Calculated properties

r2SCAN run on SrMg2Ir4Si4 (space group I-42m), -2% uniaxial strain along [100] finished: lattice parameter c = 8.118 Å, crystal density = 8.660 g/cm^3, average distance from each atom to its closest neighbor = 2.456 Å, shortest Si–neighbor distance in the first coordination shell = 2.280 Å, maximum distance from Si to its first-shell neighbors = 2.448 Å, mean transverse normal strain = 0.522 %
HSE06 run on stannite Cu2HgGeS4 (space group I-42m), -1% uniaxial strain along [100] finished: lattice parameter c = 10.64 Å, crystal density = 5.449 g/cm^3, average distance from each atom to its closest neighbor = 2.301 Å, shortest Cu–neighbor distance in the first coordination shell = 2.327 Å, maximum distance from Cu to its first-shell neighbors = 2.328 Å, mean transverse normal strain = 0.395 % [experiment: unstrained Cu2HgGeS4 (low-temperature tetragonal, I-42m): density 5.5339 g/cm³ (calculated from X-ray cell); unstrained Cu2HgGeS4 (stannite, I-42m): a = 5.49, c = 10.55 Å (300 K)]
PBEsol run on CoMn (space group P3m1), +2.4% equibiaxial strain in (10-10) finished: lattice parameter c = 8.072 Å, crystal density = 8.996 g/cm^3, average distance from each atom to its closest neighbor = 2.419 Å, shortest Mn–neighbor distance in the first coordination shell = 2.409 Å, maximum distance from Mn to its first-shell neighbors = 2.502 Å, out-of-plane strain normal to (10-10) = -1.638 %
r2SCAN run on alpha-Sr2VO4, -0.5% equibiaxial strain in (100) finished: lattice parameter c = 12.67 Å, crystal density = 5.277 g/cm^3, average distance from each atom to its closest neighbor = 2.092 Å, shortest Sr–neighbor distance in the first coordination shell = 2.479 Å, maximum distance from Sr to its first-shell neighbors = 2.688 Å, out-of-plane strain normal to (100) = 0.352 % [experiment: unstrained Sr2VO4 (K2NiF4 type, I4/mmm): a = 3.837, c = 12.576 Å (powder, X-ray and neutron diffraction)]
r2SCAN run on HfZrSi2 (space group P4/mmm), uniaxial [100] strain of +3% finished: lattice parameter c = 5.359 Å, crystal density = 6.934 g/cm^3, average distance from each atom to its closest neighbor = 2.680 Å, shortest Hf–neighbor distance in the first coordination shell = 2.680 Å, maximum distance from Hf to its first-shell neighbors = 2.700 Å, mean transverse normal strain = -1.105 %
r2SCAN run on Ti3Pd5 (space group P4/mmm), +2.4% uniaxial strain along [100] finished: lattice parameter c = 11.42 Å, crystal density = 9.119 g/cm^3, average distance from each atom to its closest neighbor = 2.663 Å, shortest Pd–neighbor distance in the first coordination shell = 2.613 Å, maximum distance from Pd to its first-shell neighbors = 3.353 Å, mean transverse normal strain = -1.085 % [experiment: unstrained Ti3Pd5 (tetragonal tP8, P4/mmm): a = 3.263, c = 11.436 Å]
r2SCAN run on BaHfSb2O8 (space group P-3m1) (remark: doubtful: two programs disagree under PBEsol) finished: lattice parameter c = 7.341 Å, mean distance d_avg of the 4 nearest atoms from the Sb site = 1.871 Å
r2SCAN run on Cu3Al (space group P63/mmc), -2.25% equibiaxial strain in (10-10) finished: lattice parameter c = 4.093 Å, crystal density = 7.671 g/cm^3, average distance from each atom to its closest neighbor = 2.515 Å, shortest Cu–neighbor distance in the first coordination shell = 2.509 Å, maximum distance from Cu to its first-shell neighbors = 2.627 Å, out-of-plane strain normal to (10-10) = 2.158 %
r2SCAN+D3(BJ) run on C4H11NO2Te (space group Pmn21) (remark: doubtful) finished: lattice parameter c = 6.114 Å
r2SCAN run on Pb3Ge2Sn (space group I-4m2), -2.25% equibiaxial strain in (001) (remark: doubtful) finished: lattice parameter c = 20.52 Å
HSE06 run on MgPb4S5 (space group R-3m), uniaxial [11-20] strain of -1% finished: lattice parameter c = 51.07 Å, crystal density = 6.850 g/cm^3, average distance from each atom to its closest neighbor = 2.875 Å, shortest Mg–neighbor distance in the first coordination shell = 2.706 Å, maximum distance from Mg to its first-shell neighbors = 2.749 Å, mean transverse normal strain = 0.323 %
r2SCAN run on SrMg2Hg2 (space group I4/mmm), +2.4% equibiaxial strain in (100) finished: lattice parameter c = 13.11 Å, crystal density = 6.819 g/cm^3, average distance from each atom to its closest neighbor = 2.992 Å, shortest Sr–neighbor distance in the first coordination shell = 3.488 Å, maximum distance from Sr to its first-shell neighbors = 4.088 Å
r2SCAN run on Ca3Ga2O6 (space group I4/mmm), -1% uniaxial strain along [100] finished: lattice parameter c = 19.05 Å, crystal density = 4.359 g/cm^3, average distance from each atom to its closest neighbor = 2.007 Å, shortest O–neighbor distance in the first coordination shell = 1.860 Å, maximum distance from O to its first-shell neighbors = 1.937 Å, mean transverse normal strain = 0.467 %
PBEsol run on InAlS3 (space group P63/mmc), -1% equibiaxial strain in (10-10) finished: lattice parameter c = 15.06 Å, crystal density = 3.907 g/cm^3, average distance from each atom to its closest neighbor = 2.403 Å, shortest S–neighbor distance in the first coordination shell = 2.271 Å, maximum distance from S to its first-shell neighbors = 2.656 Å, out-of-plane strain normal to (10-10) = 1.099 %
r2SCAN run on KLiNb2S6 (space group R3), +3% equibiaxial strain in (10-10) finished: lattice parameter c = 23.93 Å, crystal density = 2.590 g/cm^3, average distance from each atom to its closest neighbor = 2.454 Å, shortest K–neighbor distance in the first coordination shell = 3.314 Å, maximum distance from K to its first-shell neighbors = 3.376 Å, out-of-plane strain normal to (10-10) = -1.105 %
r2SCAN run on Sc2AsTe (space group R-3m), +2% uniaxial strain along [11-20] finished: lattice parameter c = 19.93 Å, crystal density = 5.241 g/cm^3, average distance from each atom to its closest neighbor = 2.773 Å, shortest Sc–neighbor distance in the first coordination shell = 2.702 Å, maximum distance from Sc to its first-shell neighbors = 3.006 Å, mean transverse normal strain = -0.500 %